DFT results

r²SCAN on r²SCAN+rVV10 geometries predicts that a surface Al atom (bonded to 3 N, and to C of the adsorbate; level with the adsorbate-free surface's top heavy atom; one of 2 alike) beside adsorbed Pt(MeCp)Me3 (with a ligand detached from its metal) on clean (101̄0) surface of AlN (adsorption density 1.08 nm⁻²) (remark: partly dissociated, with a bond stretched by over 18%) has a ground-state Bader charge of Al of 2.37 e, a Bader charge on Al in the core-hole state, including the charge of the hole of 2.55 e and a CLS_max − CLS_min for Al 2p3/2 over like atoms (initial state) of 0.30 eV.